Calculations on Ga5 Ge1 (221) (Cmmm) with DFT-r2SCAN yield a surface energy of 0.32 J/m^2. With DFT-PBEsol, we obtain for Hf4 N5 Zr1 (001) (I4/m) an E_vac − E_F of 2.34 eV. With DFT-r2SCAN, we obtain for Ir1 O4 Sn1 (100) (P2_1/c) (remark: may be polar) a surface energy of 1.79 J/m^2. Calculations on Ag1 Bi1 F6 Rb2 (Fm-3m) with DFT-HSE06 yield a calculated electronic band gap of 4.03 eV. With DFT-r2SCAN, we obtain for Ca1 F6 W1 (R-3) a density of 4.14 g/cc, an energy above the lowest-energy combination of other phases of 69 meV/atom and a cohesive energy of 5.12 eV/atom. Calculations on B4 Ce2 Ir3 Ru3 (10-1) (P2/m) with DFT-r2SCAN yield a surface energy of 2.33 J/m^2. Calculations on Ag3 Ge4 La12 S28 Tl1 (P3) with r2SCANh yield a net magnetization of 0.00 μB per atom. Calculations on Ga4 Ge1 Sb2 Te1 (211) (I-4) with DFT-r2SCAN yield a surface energy of 0.66 J/m^2.